bare C54-TiSi2(001), surface Ti atom (bonded to 7 Si, and to S of the adsorbate; 0.1 Å below the adsorbate-free surface's top heavy atom) beside adsorbed atomic S, coverage 0.64 per nm² by r2SCAN ΔSCF on r2SCAN+rVV10 geometries (remark: its lab check passed, but had no case like this; the thin slab distorts; the surface is metastable, as it has a lower form; its calibration, in a metal, may not carry over) → core-level Ti 2p3/2 binding energy (from the Fermi level, calibrated to one measured line) 453.85 eV
clean (101) face of TiO<sub>2</sub> in the anatase structure, surface Ti atom (bonded to 5 O, and to F of the adsorbate; 0.7 Å below the adsorbate-free surface's top heavy atom) beside intact adsorbed XeF2, coverage = 0.86/nm2 by HSE06 ΔSCF on r2SCAN+rVV10 geometries (remark: its lab check passed, but had no case like this; its calibration, in a metal, may not carry over; at best metastable, as a reacted form is lower; less sure for a transition metal in a compound) → core-level Ti 2p3/2 binding energy (from the vacuum level of the adsorbate-free surface, calibrated to one measured line) 463.73 eV
amorphous HfO2 between TiN(001) electrodes, Ti atom (bonded to 5 N at 1.98 to 2.17 Å and 1 F at 2.03 Å; bonded to the added F; in the electrode's outer plane) at interstitial F (1.7 Å into the amorphous HfO2 from the electrode's outer plane) in a stack by PBEsol ΔSCF on r2SCAN geometries (remark: atoms' shifts narrowly missed their lab check; one small model of the interface; the stack has a lower, rebuilt form; includes a wider rearrangement of the stack; atoms move off their sites) → core-level Ti 2p3/2 binding energy (from the Fermi level, calibrated to one measured line) 455.52 eV, core-level Ti 2p binding-energy shift (relative to the mean line inside the electrode without the defect) -0.09 eV, initial-state part of the Ti 2p shift (relative to the mean line inside the electrode without the defect) -0.12 eV, final-state (screening) part of the Ti 2p shift (relative to the mean line inside the electrode without the defect) 0.03 eV
bare TiN(100) surface, surface Ti atom (bonded to 5 N, and to O of the adsorbate; 0.1 Å below the adsorbate-free surface's top heavy atom; one of 4 alike) beside the adsorbed product of the step W(CO)6 → W(CO)5* + CO*, coverage = 0.86/nm2 by RPBE ΔSCF on r2SCAN+rVV10 geometries (remark: its lab check passed, but had no case like this; the program warned about the relaxation's electronic state; its calibration, in a metal, may not carry over; the product may have lower forms) → core-level Ti 2p3/2 binding energy (from the Fermi level, calibrated to one measured line) 454.95 eV